DFT results

bare Ru(0001), C atom (in C12H10Mo; bonded to 2 C and Mo, and to 2 Ru of the surface; one of 2 alike) of reacted Mo(C6H6)2 (split into C12H10Mo (on Ru) and 2 × H (on Ru)), coverage 0.99 per nm² by r²SCAN ΔSCF on r²SCAN+rVV10 geometries (remark: its lab check passed, but had no case like this; other products may be lower) -> C 1s core-level binding energy relative to EF (calibrated against one experimental peak) 284.06 eV
bare monoclinic-phase HfO₂ (1̄11) substrate, C atom (in C9H24HfN3; bonded to 2 H, N and C; one of 3 alike) of the adsorbed product of the step Hf(NEtMe)4 → Hf(NEtMe)3* + NEtMe*, surface coverage 0.76 nm⁻² by r²SCAN ΔSCF on r²SCAN+rVV10 geometries (remark: its lab check passed, but had no case like this; the product may have lower forms) -> C 1s binding energy (referenced to the vacuum level of the adsorbate-free surface, calibrated to one measured line) 290.99 eV
clean (100)-oriented TiN surface, C atom (bonded to H, 2 C and Pt) of intact adsorbed Pt(MeCp)Me3, surface coverage 0.86 nm⁻² by RPBE ΔSCF on r²SCAN+rVV10 geometries (remark: its lab check passed, but had no case like this; partly dissociated, with a bond stretched by over 18%) -> C 1s core-level binding energy relative to EF (calibrated against one experimental peak) 284.35 eV
clean Rh(111) surface, C atom (in CO; bonded to O, and to 3 Rh of the surface; one of 2 alike) of reacted Mo(CO)6 (split into C4MoO4 (on Rh) and 2 × CO (on Rh)), surface coverage 1.01 nm⁻² by r²SCAN ΔSCF on r²SCAN+rVV10 geometries (remark: its lab check passed, but had no case like this; other products may be lower) -> C 1s core-level binding energy relative to EF (calibrated against one experimental peak) 285.22 eV
β-Si3N4(0001) with 6.0 NH2 and 6.0 NH per nm², C atom (bonded to 2 H, C and Ga; one of 3 alike) of intact adsorbed GaEt3, coverage 0.67 per nm² by r²SCAN ΔSCF on r²SCAN+rVV10 geometries (remark: its lab check passed, but had no case like this) -> C 1s binding energy (referenced to the vacuum level of the adsorbate-free surface, calibrated to one measured line) 287.30 eV
clean W(110) surface, C atom (in C2H5S; bonded to 2 H, C and S) of the adsorbed product of the step EtSH → SEt* + H* (EtSH dissociates at a bond to H), surface coverage 0.88 nm⁻² by PBEsol ΔSCF on r²SCAN+rVV10 geometries (remark: its lab check passed, but had no case like this; the product may have lower forms) -> C 1s core-level binding energy relative to EF (calibrated against one experimental peak) 284.95 eV
a-SiO₂ with OH coverage of 4.1 nm⁻², C atom (in a molecule with no bond to the surface; bonded to O and 2 C; one of 2 alike) of intact adsorbed acetylacetone (enol), surface coverage 0.69 nm⁻² by PBEsol ΔSCF on r²SCAN+rVV10 geometries (remark: its lab check passed, but had no case like this; one small patch, and a learned potential made the glass; the surface is metastable, as it has a lower form) -> C 1s binding energy (referenced to the vacuum level of the adsorbate-free surface, calibrated to one measured line) 292.85 eV
O-covered Mo(110) (0.50 ML, threefold sites, 2×1), C atom (in C2H6N; bonded to 3 H and N; one of 2 alike) of reacted Hf(NMe2)4 (split into C6H18HfN3 (on Mo and O) and C2H6N (on Mo)), surface coverage 0.89 nm⁻² by r²SCAN ΔSCF on r²SCAN+rVV10 geometries (remark: its lab check passed, but had no case like this; other products may be lower) -> C 1s core-level binding energy relative to EF (calibrated against one experimental peak) 285.21 eV
gaseous 1-dimethylamino-2-propanol (Hdmap), C atom (bonded to 3 H and C), isolated, in vacuum by HSE06 ΔSCF on r²SCAN+rVV10 geometries -> carbon 1s ionisation energy referred to the vacuum level and calibrated against one measured line 290.47 eV, EB(C 1s) − EB(C 1s of C bonded to 4 H in gas-phase CH₄) -0.37 eV
bare Ir(111), C atom (bonded to 3 F and C; C-F 1.34 to 1.35 Å, C-C 1.52 Å) of intact adsorbed hexafluoroacetylacetone (enol), coverage 0.98 per nm² by RPBE ΔSCF on r²SCAN+rVV10 geometries (remark: its lab check passed, but had no case like this) -> C 1s core-level binding energy relative to EF (calibrated against one experimental peak) 291.21 eV
hydrogen-passivated Si(100)-2×1 surface with a single H on every dimer atom, C atom (in C4H12NSi; bonded to 3 H and C; one of 2 alike) of the adsorbed product of the step Si-H* + SiH2(NEt2)2 → Si-SiH2(NEt2)* + HNEt2, surface coverage 0.85 nm⁻² by HSE06 ΔSCF on r²SCAN+rVV10 geometries (remark: its lab check passed, but had no case like this; the product may have lower forms) -> C 1s binding energy (referenced to the vacuum level of the adsorbate-free surface, calibrated to one measured line) 289.43 eV
gaseous tetramethyltin (SnMe4), C atom (bonded to 3 H and Sn; one of 4 alike), isolated, in vacuum by RPBE ΔSCF on r²SCAN+rVV10 geometries -> carbon 1s ionisation energy referred to the vacuum level and calibrated against one measured line 289.55 eV, EB(C 1s) − EB(C 1s of C bonded to 4 H in gas-phase CH₄) -1.29 eV
hydroxylated α-Al₂O₃(0001) slab carrying 15.3 bridging OH groups per square nanometer of surface, C atom (in C6H16HfN2; bonded to 3 H and C; one of 2 alike) of the adsorbed product of the step O-H* + O-Hf(NEtMe)3* → (O)2Hf(NEtMe)2* + HNEtMe (earlier: Hf(NEtMe)4 binds at O-H and loses NEtMe as HNEtMe), surface coverage 0.73 nm⁻² by r²SCAN ΔSCF on r²SCAN+rVV10 geometries (remark: its lab check passed, but had no case like this; the product may have lower forms) -> C 1s binding energy (referenced to the vacuum level of the adsorbate-free surface, calibrated to one measured line) 288.90 eV
clean Cu(111) surface, C atom (bonded to 3 H and C) of intact adsorbed EtCOOH, surface coverage 1.14 nm⁻² by RPBE ΔSCF on r²SCAN+rVV10 geometries (remark: its lab check passed, but had no case like this; the hole is probably overscreened in this small cell; a charge-transfer final state, so the main line may lie higher) -> C 1s core-level binding energy relative to EF (calibrated against one experimental peak) 285.91 eV
gaseous triethylgallium (GaEt3), C atom (bonded to 2 H, C and Ga; one of 3 alike), isolated, in vacuum by r²SCAN ΔSCF on r²SCAN+rVV10 geometries (remark: its lab check passed, but lacked some of these elements) -> carbon 1s ionisation energy referred to the vacuum level and calibrated against one measured line 289.48 eV, EB(C 1s) − EB(C 1s of C bonded to 4 H in gas-phase CH₄) -1.36 eV, initial-state contribution to the C 1s core-level shift relative to C bonded to 4 H in gas-phase CH₄ 0.01 eV, final-state component ΔE_final of the C 1s shift from C bonded to 4 H in CH₄ gas -1.37 eV
clean Pt(111) surface, C atom (in CO; bonded to O, and to 3 Pt of the surface) of the adsorbed product of the step Ru(dmbd)(CO)3 → Ru(dmbd)(CO)2* + CO* (dmbd = 2,3-dimethylbutadiene), surface coverage 0.94 nm⁻² by r²SCAN ΔSCF on r²SCAN+rVV10 geometries (remark: its lab check passed, but had no case like this; the program warned about the relaxation's electronic state; the product may have lower forms) -> C 1s core-level binding energy relative to EF (calibrated against one experimental peak) 285.77 eV
bare RuAl(110), C atom (bonded to 3 H and C; one of 2 alike) of intact adsorbed acetone, coverage 1.00 per nm² by RPBE ΔSCF on r²SCAN+rVV10 geometries (remark: its lab check passed, but had no case like this) -> C 1s core-level binding energy relative to EF (calibrated against one experimental peak) 284.54 eV
clean Co(0001) surface, C atom (in C10H9Ru; bonded to 2 C and Ru, and to 3 Co of the surface) of reacted RuCp2 (split into C10H9Ru (on Co) and H (on Co)), surface coverage 1.19 nm⁻² by r²SCAN ΔSCF on r²SCAN+rVV10 geometries (remark: its lab check passed, but had no case like this; other products may be lower) -> C 1s core-level binding energy relative to EF (calibrated against one experimental peak) 284.19 eV
bare C54-TiSi2(001), C atom (bonded to 3 C, and to Ti of the surface) of intact adsorbed Pt(MeCp)Me3, coverage 0.64 per nm² by PBEsol ΔSCF on r²SCAN+rVV10 geometries (remark: its lab check passed, but had no case like this; the thin slab distorts; the surface is metastable, as it has a lower form; partly dissociated, with a bond stretched by over 18%; at best metastable, as a reacted form is lower) -> C 1s core-level binding energy relative to EF (calibrated against one experimental peak) 284.48 eV
gaseous cyclohexene, C atom (bonded to 2 H and 2 C; C-C 1.50 to 1.53 Å; one of 2 alike), isolated, in vacuum by RPBE ΔSCF on r²SCAN+rVV10 geometries -> carbon 1s ionisation energy referred to the vacuum level and calibrated against one measured line 290.46 eV, EB(C 1s) − EB(C 1s of C bonded to 4 H in gas-phase CH₄) -0.38 eV
gaseous (2,4-dimethylpentadienyl)(ethylcyclopentadienyl)ruthenium (Ru(EtCp)(dmpd)), C atom (bonded to 3 C and Ru; C-C 1.43 to 1.50 Å, C-Ru 2.15 Å; one of 2 alike), isolated, in vacuum by HSE06 ΔSCF on r²SCAN+rVV10 geometries (remark: its lab check passed, but lacked some of these elements) -> carbon 1s ionisation energy referred to the vacuum level and calibrated against one measured line 290.31 eV, EB(C 1s) − EB(C 1s of C bonded to 4 H in gas-phase CH₄) -0.53 eV
gaseous triethylborane (BEt3), C atom (bonded to 2 H, C and B; one of 3 alike), isolated, in vacuum by r²SCAN ΔSCF on r²SCAN+rVV10 geometries -> carbon 1s ionisation energy referred to the vacuum level and calibrated against one measured line 289.77 eV, EB(C 1s) − EB(C 1s of C bonded to 4 H in gas-phase CH₄) -1.07 eV, initial-state contribution to the C 1s core-level shift relative to C bonded to 4 H in gas-phase CH₄ -0.18 eV, final-state component ΔE_final of the C 1s shift from C bonded to 4 H in CH₄ gas -0.89 eV
diamond(100)-(2×1), with one H on each dimer atom, surface C atom (bonded to 4 C; 1.6 Å below the surface's top heavy atom; one of 8 alike) by r²SCAN ΔSCF on r²SCAN+rVV10 geometries -> carbon 1s ionisation energy referred to the vacuum level and calibrated against one measured line 288.58 eV
gaseous bis(trimethylsilyl)tellurium (Te(SiMe3)2), C atom (bonded to 3 H and Si; one of 6 alike), isolated, in vacuum by HSE06 ΔSCF on r²SCAN+rVV10 geometries (remark: its lab check passed, but lacked some of these elements) -> carbon 1s ionisation energy referred to the vacuum level and calibrated against one measured line 289.75 eV, EB(C 1s) − EB(C 1s of C bonded to 4 H in gas-phase CH₄) -1.09 eV